First-principles data

At the PBE level, tetragonal Fe2Co3Pt3 in No. 115 (keeping the Fe2Co3Ni3 lattice) shows a density of states within about 0.2 eV of the Fermi level of 1.068 states/eV per atom, a spin polarisation near the Fermi level of 4.37 % and a largest spin moment on one atom of 2.618 μB.

At the PBE level, orthorhombic Al3P2As in No. 44 shows a longitudinal speed of sound in a polycrystal of 7.021 km/s, a transverse speed of sound in a polycrystal of 4.008 km/s and an elastic Debye temperature of 475.4 K.

At the PBEsol level, cubic Ba2ZrSnO6 in No. 225 shows a formation energy of -2.85 eV/atom.

According to WC, B2 AlNi has a density of states within about 0.2 eV of the Fermi level of 0.418 states/eV per atom and a mean Fermi velocity of 7.292 10⁵ m/s.